[DFT (PBEsol)] cubic Ti2NbIn (space group Fm-3m, cubic): density = 7.23 g/cm³, states at Fermi level = 0.85 per eV per atom
[r²SCAN, Reuss's bound at 300 K] cubic Ag7Sn (space group Fm-3m, cubic): Reuss bulk modulus at 300 K by r2SCAN = 86.4 GPa
[G0W0@r²SCAN] RbHClF (space group Pmn21): least direct gap by G0W0 from r2SCAN = 9.06 eV, excess of the least direct gap over the band gap by G0W0 from r2SCAN = 0.02 eV
[r2SCAN meta-GGA] hexagonal TlScS2 (space group P6_3/mmc, hexagonal) (remark: without LO-TO splitting): highest zone-center phonon frequency = 367 cm⁻¹
[r2SCAN meta-GGA] orthorhombic TlF (space group Pbcm, orthorhombic): electronic permittivity = 4.45
[r2SCAN meta-GGA] LiAu3 (space group I4/mmm): formation energy = -0.36 eV per atom
[r2SCAN meta-GGA] tetragonal K3CdGa8 (space group I-4m2, tetragonal): formation energy = -0.18 eV per atom
[r2SCAN meta-GGA] monoclinic Sr2CdZnO4 (space group Cm, monoclinic): formation energy = -2.20 eV per atom
[r2SCAN meta-GGA] cubic TaPt3 (space group Pm-3m, cubic): formation energy = -0.57 eV per atom
[r2SCAN meta-GGA] Ti5Si3 (space group P63/mcm): net magnetic moment = 0.00 μB per atom
[r2SCAN meta-GGA] cubic KTeO3 (space group Fm-3m, cubic): static dielectric constant = 108.7
[r2SCAN meta-GGA] monoclinic SnSO4 (space group P2_1/m, monoclinic): theoretical least direct gap = 4.74 eV
[r2SCAN meta-GGA] monoclinic BaGa2PH2 (space group Cm, monoclinic): density = 4.33 g/cm³, cohesive energy = 3.14 eV/atom
[r2SCAN meta-GGA] hexagonal CaEr2Hg6 (space group P6/mmm, hexagonal) (remark: 4f moments left out; the magnetic order is undecided): net magnetic moment = 0.04 μB per atom
[HSE06 hybrid DFT] CuZn2GaS4 (space group I-4): formation energy = -0.85 eV per atom
[PBEsol, quasi-harmonic to first order] orthorhombic ErSi (space group Cmcm, orthorhombic): mean linear thermal expansion from 300 to 1000 K by PBEsol = 9.7 10⁻⁶/K, mean linear thermal expansion at 300 K by PBEsol = 9.1 10⁻⁶/K, mean Grüneisen parameter at 300 K by PBEsol = 1.43